| compound | symmetry | system | functional | remark | formation enthalpy [eV] |
|---|---|---|---|---|---|
| Ni5PdSe8 | I-4m2 | neutral Se-on-Ni antisite defect (6-fold site), 28-atom cell, from the pure elements | SevenNet-0 (machine-learned potential) | - | 1.98 |
| Pb4SSeTe2 | Pm | neutral Pb vacancy defect (next to 1 S), 32-atom cell, from the pure elements | r²SCAN | doubtful | 1.81 |